Calculated properties

Crystal; Space group; Case; Theory; Remark; Surface energy per unit area [J m⁻²]
TaNb₃Mo(010); P1̄; 10.3 Å thick film; MACE-MPA-0 (machine-learned potential); -; 2.3
Zr₂TiC₂(010); C2/m; 4.7 Å thick film; r2SCAN; -; 1.8
Ca₃YHf₂As₆(010); C2/m; 5.9 Å thick film; MS0; doubtful: it includes the strain energy of another functional's geometry; 1.2
Ca₂LaZn₃(110); P4/mmm; 10.2 Å thick film; r2SCAN; -; 0.7
Mo₃Ru₂Ni(112̄0); P6̄m2; 8.2 Å thick film; PBEsol; -; 2.9
YNi2Zn4; I4/mmm; (100) surface, 9.5 Å film; HSE06; doubtful: it includes the strain energy of another functional's geometry; 1.2
Pt₂AgTe₃(0001); P3̄m1; 15.5 Å thick film; r2SCAN+SOC; doubtful: it includes the strain energy of another functional's geometry; 0.2
RbH2OF; Pnma; (010) surface, 8.3 Å film; vdW-DF3-opt2; doubtful: it includes the strain energy of another functional's geometry; 0.3
Ti₃CuZn₂(110); P4/mmm; 7.8 Å thick film; r2SCAN; -; 1.8
Sr2AgGa; Amm2; (010) surface, 6.8 Å film; BLYP; doubtful: it includes the strain energy of another functional's geometry; 0.6
rock-salt SnAs(110); Fm3̄m; 8.1 Å thick film; LDA; doubtful: it includes the strain energy of another functional's geometry; 0.8
TlCO₂H(001); Pnna; 5.8 Å thick film; WC; doubtful: it includes the strain energy of another functional's geometry; 0.2
BaIr2BAs; I4mm; (100) surface, 11.9 Å film; r2SCAN+SOC; doubtful: it includes the strain energy of another functional's geometry; 1.2
TiPtAu(110); I4mm; 7.1 Å thick film; HSE06; doubtful: it includes the strain energy of another functional's geometry; 1.6
Ba₂HfOS₃(010); Immm; 12.4 Å thick film; LDA; doubtful: it includes the strain energy of another functional's geometry; 0.8
EuHgPb(101̄0); P6₃mc; 4.3 Å thick film; PBEsol; -; 0.8